## Sn5SiGe6 in P1, neutral tin vacancy (V_Sn) (next to 1 Ge and 3 Sn), 24-site supercell
LDA results
electronic density of states near the Fermi level (within about 0.4 eV): 0.276 states/eV per atom

## BaSrPdAg in F-43m
r²SCAN results
electronic density of states near the Fermi level (within about 0.2 eV): 0.560 states/eV per atom
Fermi velocity averaged over the Fermi surface: 5.431 10⁵ m/s

## Mg5Pt6Al in Immm, (001)-oriented surface, 18.7 Å thick film
HSE06 results
calculated band gap: 0.00 eV

## In6N4PAs in P3m1, O substituting for N (site 3 of 4), 1 in 12
LDA results
remark: doubtful
net spin magnetic moment per cell: 0.000 μB
largest atomic spin magnetic moment: 0.000 μB

## TaNbW2C3 in R3m, neutral tungsten vacancy (V_W) (3-fold site), 28-site supercell
PBEsol results
electronic density of states near the Fermi level (within about 0.4 eV): 0.410 states/eV per atom

## Sc3Pt2 in P-3m1
r²SCAN results
calculated band gap: 0.00 eV

## AlSnS2 in I4/mcm, (100)-oriented surface, 15.6 Å thick film
LDA results
surface energy σ: 0.25 J/m^2

## HfTaNbC3 in P4mm, neutral carbon vacancy (V_C) (next to 4 Nb and 2 Ta), 48-site supercell
r²SCAN results
average outward relaxation of the first-neighbor shell around the defect: 0.092 Å
largest atomic shift in the host crystal: 0.100 Å